First-principles data

## silicon carbide (SiC) [F-43m], Sb on Si's site at the extrinsic stacking fault on (111), defect charge of +1
r2SCAN results
Bader charge on Sb at the site closest to the fault plane: 1.81 e
nearest-neighbor distance of Sb on the site nearest the fault plane: 2.056 Å
antimony Bader net charge away from the fault (bulk-like site): 1.77 e
nearest-neighbor distance of Sb far from the fault: 2.06 Å

## elementary step Al(CH3)3* → Al(CH3)2* + CH3* over the Al/Sc termination of Al3Sc(111) after deposition of 16.4 Al atoms per nm², surface cell area 1.16 nm²
harmonic transition-state theory on RPBE//rev-vdW-DF2 results
remark: the surface itself rearranges; the layer rearranges into a lower form than its reference; an adsorbed state may be short-lived; only an estimate, as no saddle converged
log10(k_rev/s⁻¹) at 300 °C, per site at unit coverages: 10.2

## a-Ga2O3, O atom (bonded to 3 Ga; 2.56 Å from the defect) at interstitial H (charge -1; as a hydroxyl; nearest metals Ga at 2.0 Å, Ga at 2.5 Å, Ga at 2.5 Å, Ga at 3.1 Å and Ga at 3.7 Å)
HSE06 on r2SCAN geometries results
remark: such values missed their lab check; a learned potential made the glass; metals trap two of the electrons, and in HSE06 such forms are almost never as stable as charge +1
¹⁷O C_Q: 5.58 MHz

## Ti [P63/mmc], in tension along [0001], other stresses relaxed
RPBE results
remark: in r2SCAN the structure is unstable, or nearly so, even before it's strained; sensitive to the electronic smearing
σ_true at 15% tensile strain: 14.2 GPa
σ_true at 17.5% tensile strain: 14.8 GPa
σ_true at 20% tensile strain: 15.7 GPa
σ_true at 22.5% tensile strain: 16.8 GPa
σ_true at 25% tensile strain: 18.0 GPa
σ_true at 27.5% tensile strain: 19.1 GPa

## [Sn(C6H4O2)(OH)2]2- in aqueous media, distorted seesaw, singlet, ligand bound by 2 phenolic O; ligand, in any protonation state: catecholate
B3LYP-D4/C-PCM with no outer waters results
shortest bond length from Sn to the ligand's phenolic O: 2.181 Å
longest bond length from Sn to the ligand's phenolic O: 2.423 Å
shortest Sn–OH bond length: 2.143 Å
d_max(Sn–OH): 2.230 Å

## low-cristobalite SiO2(101) with 4.9 single silanol groups per square nanometre, reaction O-Hf(NEtMe)3* + O3 → O-Hf(NEtMe)2(NMeCHMe-OOOH)* (oxidant's insertion; following O-H* + Hf(NEtMe)4 → O-Hf(NEtMe)3* + HNEtMe; the grafted Hf is bonded to one O and one OH of the surface), 1.63 nm² surface cell
HSE06-D3(BJ)//r2SCAN+rVV10 results
remark: not checked against measurements; a higher saddle may lie on the way; a spin crossing wasn't calculated; an electron probably moves on adsorption; its electronic state is in doubt; one determinant describes ozone poorly; the surface has already gained unpaired spins
energy barrier measured from the adsorbed state: 0.50 eV
overall barrier height, largest energy difference between any state and a later, higher one: 0.50 eV

## aqueous cleavage of the Sn-O bond of Sn(CH3)(OH)2-OSn(OH)2CH3 (a cluster model of a tin-oxo resist) by OH⁻, microsolvated by 3 additional H2O, c(etchant) = 1 mol/L, bond hydrolysis
ωB97M-V/SMD//B3LYP-D4 results
remark: this method missed its lab check; rough, as its top isn't a saddle; the metal has fewer neighbors than in many solids, so may react far more easily than its film; the metal may hold too few waters; ωB97M-V's barriers on metals are below measured ones; forms with a further bridge, which can be much lower, were left out
Gibbs free energy barrier at 25 °C (largest rise from the reactants or any preceding minimum): 33.6 kJ mol⁻¹
log₁₀(k_TST/s⁻¹) per bond (25 °C, [etchant] = 1 M): 6.9

## gas-phase reaction Si(OCH3)3(CH2CH2CH3) + SiH3OH → Si(OCH3)2(OSiH3)(CH2CH2CH3) + CH3OH, second reactant: a molecular model of a lone silanol, in its smallest model; surface modeled: silica
PW6B95-D3(BJ)//ωB97X-D3(BJ) results
remark: not checked against measurements
Δ‡H at 298 K (singlet PES, referenced to separated reactants): 72.5 kJ mol⁻¹

## dissociative electron attachment to gas-phase RuS producing Ru⁻ and S
ωB97M-V//ωB97X-D3(BJ) results
remark: not checked against measurements; an atom's spin-orbit lowering may be too small
0 K thermochemical limit for the reaction: 2.98 eV

## θ-TaN [P-6m2], Au on Ta's site
r2SCAN results
remark: not checked against measurements
algebraically smallest eigenvalue of Pij, the elastic dipole tensor (positive if the crystal expands): 1.2 eV
middle principal value of the elastic dipole tensor Pij (positive = expands the crystal): 10.9 eV
largest principal value of the elastic dipole tensor (positive for lattice expansion): 10.9 eV

## cubic (zinc blende) AlN with 4.17% cation substitution by Mg and 4.17% anion substitution by O, relaxed lattice parameters and positions (zero stress), one Al46Mg2N46O2 SQS, no configurational averaging
HSE06 on r2SCAN+rVV10 geometries results
remark: this method missed its lab check
computed VBM–CBM gap (counting any defect levels): 4.34 eV

## conversion of H2SO4 and Si(OH)(OSiH3)3 to Si(OH)(OSiH3)2(OS(O)2(OH)) and SiH3(OH) in aqueous medium, un-ionized molecules at 1 M in pure water, without explicit solvation
PBE0-D3(BJ)/SMD//B3LYP-D4 results
remark: checked against only a few measurements
reaction Gibbs energy ΔrG at 25 °C: 23.7 kJ mol⁻¹

## gaseous Hf(NCO)4, name: tetrakis(isocyanato)hafnium
r2SCAN-D4//ωB97X-D3(BJ) results
remark: not checked against measurements
ionization energy without geometry relaxation: 10.09 eV
AIE: 10.32 eV
electron affinity at the fixed neutral geometry: 0.77 eV
EA_adiab: 1.20 eV
vertical detachment energy of the anion: 2.60 eV

## Si(100)-(2×1) slab fully H-capped at the dimers, one H per dimer atom, etch step (*Si)2(*SiH)SiH + NH3(g) → (*Si)(*SiH)SiH(NH2) + *SiH (NH3 breaking the Si-Si back bond), 1.18 nm² surface cell
RPBE//r2SCAN+rVV10 results
remark: r2SCAN+rVV10 missed its lab check on barriers; a higher saddle may lie on the way
energy barrier from the adsorbed state: 1.49 eV
energy of the transition state relative to the isolated reactants: 1.65 eV
reverse activation barrier, Ea,rev: 0.88 eV
maximum energy climb along the reaction path, from any state to a later one: 1.65 eV

## Ge-doped monoclinic Hf0.25Zr0.75O2 (P21/c) with 6.25% of cation sites substituted, relaxed lattice parameters and positions (zero stress), one Zr23Hf7Ge2O64 SQS, no configurational averaging
r2SCAN+rVV10 results
mean Bader charge on Ge atoms: 2.52 e
mean Bader charge on Zr atoms: 2.68 e
mean Bader charge on Hf atoms: 2.72 e
mean Bader charge on O atoms: -1.34 e

## vapor-phase conversion of WO2Cl2 and SiH3 into WO2Cl and SiH3Cl by an abstraction mechanism
PBE0-D3(BJ)//ωB97X-D3(BJ) results
remark: the same calculation in ωB97M-V missed its lab check on transition metals' reaction enthalpies; strong spin-orbit coupling is left out
ΔrH(298 K): -2.3 kJ mol⁻¹

## an adatom of Te on free-standing monolayer 2H-WTe2
HSE06 results
remark: the defect holds the carrier little better than the perfect sheet does; such values missed their lab check
(0/1-) level relative to the valence band maximum: 1.62 eV
(0/1-) level's depth below the conduction band minimum: -0.10 eV
position of the 0/-1 defect transition level relative to E_vac: -3.37 eV

## one Hf atom on free-standing graphene with a divacancy rebuilt as three pentagons and three heptagons
r2SCAN+rVV10 results
remark: not checked against measurements; assumes that the spin changes freely
through-plane migration barrier across the sheet from the landing site: 3.47 eV

## the gas-phase dissociative ionization e⁻ + SnF2(NH2) → SnF2 + NH2⁺ + 2 e⁻
ωB97M-V//ωB97X-D3(BJ) results
remark: not checked against measurements
0 K thermochemical limit for the reaction: 12.13 eV

## gas-phase ion-pair formation e⁻ + Mo(NtBu)2Br → Mo(NtBu)Br⁻ + NtBu⁺ (rearranged) + e⁻
ωB97M-V//ωB97X-D3(BJ) results
remark: not checked against measurements
0 K thermochemical limit for the reaction: 8.90 eV

## gaseous ZrCl(NMe2), name: chloro(dimethylamido)zirconium
PBE0-D3(BJ)//ωB97X-D3(BJ) results
remark: not checked against measurements; a ground state's spin is unsure
ionization energy without geometry relaxation: 6.44 eV
AIE: 6.18 eV
electron affinity at the fixed neutral geometry: 0.63 eV
EA_adiab: 0.70 eV

## substoichiometric polar Pca2_1 HfO2 with uncompensated oxygen vacancies occupying 3.12% of the O sublattice, (111) film at -2% biaxial strain, Hf32O62 cell, uniform polarization reversal with the polar and spacer layers swapping roles
r2SCAN results
remark: the same calculation in r2SCAN+rVV10 missed its lab check; real films switch at far lower fields
forward-switching intrinsic Ec, from the steepest gradient of the energy–polarization path: 14.2 MV/cm
intrinsic coercive field from max. dE/dP along the path, backward switching: 10.8 MV/cm

## Ru(0001), with a quarter layer of O in hcp hollows (2×2), Cl atom (bonded to Si; one of 2 alike) of intact adsorbed Si(nPr)Cl3, coverage 0.99 per nm²
r2SCAN ΔSCF on r2SCAN+rVV10 geometries results
remark: not checked against measurements; at best metastable, as a reacted form is lower
initial-state part of the Cl 2p3/2 shift (relative to Cl bonded to Si in gaseous Si(nPr)Cl3, after adding the adsorbate-free surface's work function): 0.83 eV

## a-GaZnO (Ga:Zn = 5:1), O atom (bonded to 2 Ga and 1 Zn; 3.46 Å from the defect) at interstitial H (charge -1; as a hydroxyl; nearest metals Ga at 2.4 Å, Ga at 2.4 Å, Zn at 2.9 Å, Ga at 2.9 Å and Ga at 3.3 Å)
HSE06 on r2SCAN geometries results
remark: such values missed their lab check; a learned potential made the glass; metals trap two of the electrons, and in HSE06 such forms are almost never as stable as charge +1
¹⁷O C_Q: 6.06 MHz

## a-InGaZnO4, O atom (bonded to 1 Ga and 2 Zn; to 1 Ga and 3 Zn without the defect; 3.63 Å from the defect) at interstitial H (charge -1; as a hydroxyl; nearest metals In at 2.5 Å, Ga at 2.6 Å, Ga at 2.7 Å, In at 2.8 Å and Ga at 2.9 Å)
r2SCAN results
remark: such values missed their lab check; a learned potential made the glass; metals trap two of the electrons, and in HSE06 such forms are almost never as stable as charge +1
¹⁷O C_Q: 4.83 MHz
EFG tensor asymmetry: 0.36

## amorphous In-Ga-Zn oxide (In:Ga:Zn = 10:1:1), In atom (bonded to 6 O; to 5 O without the defect; 4.00 Å from the defect) at an O vacancy holding one H (charge -1; as H on metal; the missing O was bonded to 3 In; nearest metals In at 2.1 Å, In at 2.2 Å, In at 2.3 Å, In at 2.6 Å and In at 3.6 Å)
r2SCAN results
remark: not checked against measurements; a learned potential made the glass; it may ionize in a larger cell; metals trap two of the electrons, and in HSE06 such forms are almost never as stable as charge +1; without the cell's charged background, about 0.2 eV higher per unit of positive charge; with the core hole its sign may differ
initial-state ΔBE(In 1s) vs. the In mean in the defect-free film: -0.03 eV
In 1s binding energy shift without final-state effects, relative to the same atom in the absence of the defect: 0.13 eV

## clean W(110), reaction Hf(MeCp)2Me(OMe) → Hf(MeCp)2(OMe)* + Me* (Hf(MeCp)2Me(OMe) = methoxo(methyl)bis(methylcyclopentadienyl)hafnium) at a full inhibitor layer of bis(dimethylamino)dimethylsilane (bound by SiMe2(NMe2)2 → SiC4H12N* + C2H6N*; 1.3 per nm²), at a gas pressure of 10 Pa, in a 1.48 nm² simulation cell
transition-state theory on optB88-vdW//r2SCAN+rVV10 results
remark: not checked against measurements; a product has no bond to the surface, and might desorb; an unconfirmed saddle; the inhibitors move aside, over an unknown barrier; the product can fall back, so it assumes a further step that takes 1 s; with estimated vibrations
log₁₀ of the net reaction rate per surface site (s⁻¹) at 150 °C, side reactions ignored: -21.9
log₁₀ of the net reaction rate per surface site (s⁻¹) at 250 °C, side reactions ignored: -21.0
log₁₀ of the net reaction rate per surface site (s⁻¹) at 350 °C, side reactions ignored: -20.3

## V_O with added N near the a-Al2O3/a-InGaZn4O7 interface, 2.2 Å into the a-InGaZn4O7 from interface 1
HSE06 results
remark: one site in one model
net spin magnetic moment in charge state +3: 2 Bohr magnetons
nearest-neighbor distance of the N atom, to O, charge state +3: 1.222 Å
partial charge of the nitrogen atom from intrinsic atomic orbitals, charge state +3: -0.42 e
Hirshfeld spin moment of the N atom carrying the most spin, charge state +3: 0.92 Bohr magnetons

## gaseous CoH(OC6H5)Cp(CO)
ωB97X-D3(BJ) results
electric dipole magnitude: 5.30 D

## amorphous In-Ga-Zn-O (In:Ga:Zn = 3:1:2), O atom (bonded to 1 In and 2 Zn; to 2 In and 2 Zn without the defect; 2.65 Å from the defect) at an O vacancy (charge +2; the missing O was bonded to 3 In and 1 Zn; nearest metals Zn at 1.9 Å, In at 2.3 Å, In at 2.4 Å, In at 2.6 Å and In at 3.4 Å)
r2SCAN results
remark: such values missed their lab check; a learned potential made the glass; includes a lasting rearrangement of the glass
¹⁷O C_Q: -3.44 MHz
EFG tensor asymmetry: 0.89

## bare TiN(100), Hf atom (bonded to 4 F, and to N of the surface) of intact adsorbed HfF4, coverage 0.86 per nm²
PBEsol ΔSCF on r2SCAN+rVV10 geometries results
remark: its lab check passed, but had no case like this; its calibration, in a metal, may not carry over; less sure for a transition metal in a compound
hafnium 4f7/2 electron binding energy below the Fermi level after calibration against a single experimental peak: 16.26 eV

## clean Mo(110), reaction C3H9Si* + H2 → C3H10Si + H* at a full inhibitor layer of chlorotrimethylsilane (bound by SiMe3Cl → SiC3H9* + Cl*; 2.0 per nm²), 1.54 nm² supercell
r2SCAN+rVV10 results
remark: this method missed its lab check on layers' densities and losses; a barrierless path may exist; the products lie above the transition state; the saddle covers only an earlier part of the step
reaction barrier from the adsorbed state: 0.17 eV
apparent barrier (transition state vs. separated reactants): 0.08 eV